First-principles data

According to transition-state theory on ωB97M-V//r2SCAN+rVV10, the reaction O-[C3H9Si]* + Ru(EtCp)2 → O-Ru(EtCp)* + [C3H9Si]EtCp (Ru(EtCp)2 = bis(ethylcyclopentadienyl)ruthenium) at a full inhibitor layer of (dimethylamino)trimethylsilane (bound by SiMe3(NMe2) + H* → SiC3H9* + C2H7N; 2.7 per nm²), less one molecule per cell, on amorphous Al2O3 with 7.2 OH per nm² (1.11 nm² cell, gas at 10 Pa) (remark: not checked against measurements; one patch of a glass that a learned potential made; the slab has a lower form; with estimated vibrations) has a log10 of the first-order rate constant for reaction of the adsorbed species, in s⁻¹, at 250 °C of -24.7.
According to transition-state theory on rev-vdW-DF2//r2SCAN+rVV10, the reaction [C2H5O]* + Mo(cht)(CO)3 → [C2H5O]Mo(cht)(CO)2* + CO (Mo(cht)(CO)3 = tricarbonyl(cycloheptatriene)molybdenum) at a full inhibitor layer of ethanol (bound by EtOH → C2H5O* + ½ H2; 5.9 per nm²) on clean molybdenum (110) surface (cell footprint 1.54 nm², gas pressure set to 10 Pa) (remark: not checked against measurements; from a constrained structure, not a true saddle; the constraint may raise the top; with estimated vibrations) has a log10 of the first-order rate constant for reaction of the adsorbed species, in s⁻¹, at 250 °C of -13.7.
At the transition-state theory on optB88-vdW//r2SCAN+rVV10 level, the reaction CoCp(CO)2 → Co(C5H5)(CO)* + CO (CoCp(CO)2 = dicarbonyl(cyclopentadienyl)cobalt) on methylated amorphous SiO2 with 2.8 Si-CH3/nm² and 1.4 OH/nm² (model of SiOCH) (cell footprint 1.45 nm², gas pressure set to 10 Pa) (remark: r2SCAN+rVV10 missed its lab check on sticking probabilities; one patch of a glass that a learned potential made; the slab may have a lower form; with estimated vibrations) shows a log10 of the first-order rate constant for reaction of the adsorbed species, in s⁻¹, at 250 °C of -5.3.
According to transition-state theory on ωB97M-V//r2SCAN+rVV10, the reaction O-H* + HfCpCl3 → O-Hf(C5H5)Cl2* + HCl (HfCpCl3 = trichloro(cyclopentadienyl)hafnium) at a full inhibitor layer of (dimethylamino)trimethylsilane (bound by SiMe3(NMe2) + H* → SiC3H9* + C2H7N; 2.5 per nm²) on amorphous HfO2 surface bearing 6.7 OH groups per nm² (cell footprint 1.19 nm², gas pressure set to 10 Pa) (remark: not checked against measurements; from a constrained structure, not a true saddle; one patch of a glass that a learned potential made; with estimated vibrations) has a log10 of the first-order rate constant for reaction of the adsorbed species, in s⁻¹, at 250 °C of -1.8.
At the transition-state theory on ωB97M-V//r2SCAN+rVV10 level, the reaction O-[C5H13O2Si]* + MoO2Cl2 → O-MoOCl2(O[C5H13O2Si])* at a full inhibitor layer of trimethoxy(propyl)silane (bound by Si(nPr)(OMe)3 + H* → SiC5H13O2* + CH4O; 1.6 per nm²) on amorphous Ta2O5 surface bearing 4.7 OH groups per nm² (cell footprint 1.27 nm², gas pressure set to 10 Pa) (remark: not checked against measurements; one patch of a glass that a learned potential made; the slab has a lower form; with estimated vibrations) shows a log10 of the first-order rate constant for reaction of the adsorbed species, in s⁻¹, at 400 °C of 1.1.
At the transition-state theory on rev-vdW-DF2//r2SCAN+rVV10 level, the reaction Hf(NMe2)4 → Hf(NMe2)3* + NMe2* (Hf(NMe2)4 = tetrakis(dimethylamido)hafnium) at a full inhibitor layer of butylphosphonic acid (bound by BuPO3H2 → PC4H10O3* + ½ H2; 5.7 per nm²) on clean ruthenium (0001) surface (cell footprint 1.57 nm², gas pressure set to 10 Pa) (remark: not checked against measurements; a structure isn't fully relaxed; a surface atom is drawn up, over an unknown barrier; from a constrained structure, not a true saddle; the reference layer relaxed to a lower form; with estimated vibrations) shows a log10 of the first-order rate constant for reaction of the adsorbed species, in s⁻¹, at 250 °C of -51.4.
According to transition-state theory on rev-vdW-DF2//r2SCAN+rVV10, the reaction AsH3 → AsH2* + H* on Si0.5Ge0.5(100)-(2×1), with one Cl on each dimer atom (1.22 nm² cell, gas at 10 Pa) (remark: this method missed its lab check on sticking probabilities; one random arrangement of the alloy; with estimated vibrations) has a log10 of the first-order rate constant for reaction of the adsorbed species, in s⁻¹, at 250 °C of -3.6.
At the transition-state theory on HSE06-D3(BJ)//r2SCAN+rVV10 level, the reaction N-H* + Ru(tmm)(CO)3 → N-Ru(CO)3(tmm·H)* (Ru(tmm)(CO)3 = tricarbonyl(trimethylenemethane)ruthenium) at a full inhibitor layer of acetylacetone (enol) (bound by Hacac + NH2* → C5H7O2* + NH3; 3.4 per nm²), less one molecule per cell, on amorphous Si3N4 surface with 4.3 NH2 nm⁻² and 4.3 NH nm⁻² (cell footprint 1.16 nm², gas pressure set to 10 Pa) (remark: not checked against measurements; its edge-sharing tetrahedra may be unusually reactive; one patch of a glass that a learned potential made; the slab has a lower form; with estimated vibrations) shows a log10 of the first-order rate constant for reaction of the adsorbed species, in s⁻¹, at 250 °C of -15.1.
According to transition-state theory on optB88-vdW//r2SCAN+rVV10, the reaction [C4H9S]* + Hf(OtBu)4 → OtBu* + [C4H9S]Hf(OtBu)3* (Hf(OtBu)4 = tetrakis(tert-butoxo)hafnium) at a full inhibitor layer of butanethiol (bound by BuSH → C4H9S* + ½ H2; 6.1 per nm²) on clean copper (111) surface (cell footprint 1.48 nm², gas pressure set to 10 Pa) (remark: not checked against measurements; a higher saddle may lie on the way; a surface atom is drawn up, over an unknown barrier; an inhibitor lifts off the surface, over an unknown barrier; an unconfirmed saddle; with estimated vibrations) has a log10 of the first-order rate constant for reaction of the adsorbed species, in s⁻¹, at 250 °C of -10.0.
At the transition-state theory on optB88-vdW//r2SCAN+rVV10 level, the reaction Hf(NMe2)4 → Hf(NMe2)3* + NMe2* (Hf(NMe2)4 = tetrakis(dimethylamido)hafnium) at a full inhibitor layer of 3-hexyne (bound by hexyne → C6H9* + ½ H2; 3.4 per nm²), less one molecule per cell, on clean tungsten (110) surface (cell footprint 1.48 nm², gas pressure set to 10 Pa) (remark: not checked against measurements; with estimated vibrations) shows a log10 of the first-order rate constant for reaction of the adsorbed species, in s⁻¹, at 250 °C of -5.3.
According to transition-state theory on optB88-vdW//r2SCAN+rVV10, the reaction RuO3(OH)* + H2 → RuHO2(OH)2* on Cu2O(100) with 5.6 bridging OH per nm² (a model of copper's native oxide), carrying the product of O-H* + RuO4 → O-RuO3(OH)* (1.43 nm² cell, gas at 10 Pa) (remark: not checked against measurements; a spin crossing wasn't calculated; its electronic state is in doubt; the precursor's own reaction is doubtful; with estimated vibrations) has a log10 of the first-order rate constant for reaction of the adsorbed species, in s⁻¹, at 250 °C of -1.6.
At the transition-state theory on rev-vdW-DF2//r2SCAN+rVV10 level, the reaction Hf(OtBu)4 → Hf(OtBu)3* + OtBu* (Hf(OtBu)4 = tetrakis(tert-butoxo)hafnium) on hydroxylated m-ZrO2(-111) slab carrying 4.5 bridging OH per nm² (cell footprint 1.33 nm², gas pressure set to 10 Pa) (remark: this method missed its lab check on sticking probabilities; a lower path may exist; crowded by its periodic images; includes a rearrangement of the surface; the saddle may be that of another motion; with estimated vibrations) shows a log10 of the first-order rate constant for reaction of the adsorbed species, in s⁻¹, at 250 °C of 3.8.
According to transition-state theory on ωB97M-V//r2SCAN+rVV10, the reaction Si-H* + SiHCl3 → Si-SiCl3* + H2 on H/Si(110) (1 H on each first-layer Si) (cell footprint 1.25 nm², gas pressure set to 10 Pa) (remark: r2SCAN+rVV10 missed its lab check on sticking probabilities; with estimated vibrations) has a log10 of the first-order rate constant for reaction of the adsorbed species, in s⁻¹, at 250 °C of -15.8.
According to transition-state theory on optB88-vdW//r2SCAN+rVV10, the reaction O-H* + HfCp2Me2 → O-Hf(C5H5)Me2* + CpH (HfCp2Me2 = bis(cyclopentadienyl)dimethylhafnium) on TiN(111), with a full layer of O in the places of the next N, and H on one O in three (0.93 nm² cell, gas at 10 Pa) (remark: r2SCAN+rVV10 missed its lab check on sticking probabilities; a lower path may exist; a structure isn't fully relaxed; crowded by its periodic images; the path was followed in a higher electronic state; the saddle may be that of another motion; with estimated vibrations) has a log10 of the first-order rate constant for reaction of the adsorbed species, in s⁻¹, at 250 °C of -1.2.